{"formula": "orthorhombic ordered In₀.₂Ga₀.₈P₀.₄As₀.₆", "sg": "Imm2, No. 44", "xc": "SG4", "harmonic mean of the directional hole effective masses [m_e]": 0.313}
{"formula": "hexagonal CuLa₃S₇Zr", "sg": "P6₃, No. 173", "xc": "DFT-PBEsol", "harmonic mean of the directional hole effective masses [m_e]": 1.161}
{"formula": "tetragonal ordered SrSe₀.₈Te₀.₂", "sg": "I4/m, No. 87", "xc": "DFT-PBEsol", "harmonic mean of the directional hole effective masses [m_e]": 0.404}
{"formula": "rhombohedral KNbO3", "sg": "R3m", "case": "-4.5% biaxial strain in the (11-20) plane", "xc": "SCAN+rVV10", "remark": "doubtful", "harmonic mean of the directional hole effective masses [m_e]": 1.421}
{"formula": "wurtz-stannite Ag₂CdS₄Si", "xc": "DFT (r2SCAN)", "harmonic mean of the directional hole effective masses [m_e]": 0.908}
{"formula": "beta-tin monoselenide", "case": "under uniaxial strain of +1% in the [001] direction", "xc": "rev-vdW-DF2", "remark": "doubtful: the gap is so narrow that the bands may be inverted", "harmonic mean of the directional hole effective masses [m_e]": 0.077, "measured": "unstrained SnSe (orthorhombic, Pnma): hole mass 0.15 m_e (density-of-states)"}
{"formula": "monoclinic ordered CdSe₀.₇₅Te₀.₂₅", "sg": "Cm, No. 8", "case": "-1.2% equibiaxial strain in (100)", "xc": "mBJ", "harmonic mean of the directional hole effective masses [m_e]": 0.437}
{"formula": "orthorhombic Br₃C₂N", "sg": "Cmc2₁, No. 36", "case": "pressure: 3 GPa", "xc": "rVV10", "harmonic mean of the directional hole effective masses [m_e]": 1.072}
{"formula": "cubic Br₃KYb", "sg": "Pm3̄m, No. 221", "xc": "GAM", "remark": "doubtful", "harmonic mean of the directional hole effective masses [m_e]": 1.478}
{"formula": "rhombohedral tin carbide", "sg": "R3m, No. 160", "xc": "DFT (r2SCAN)", "harmonic mean of the directional hole effective masses [m_e]": 0.206}
{"formula": "orthorhombic ordered Sn₀.₅Ge₀.₅O₂", "sg": "Cmmm, No. 65", "case": "+1.2% equibiaxial strain in (100)", "xc": "TPSS", "harmonic mean of the directional hole effective masses [m_e]": 1.420, "energy relative to the unstrained structure [meV/atom]": 2.601, "average in-plane stress (tensile positive) [GPa]": 5.624}
{"formula": "orthorhombic BrI", "sg": "Cmcm, No. 63", "case": "-2% equibiaxial strain in (001)", "xc": "DFT (LDA)", "remark": "doubtful", "harmonic mean of the directional hole effective masses [m_e]": 1.628}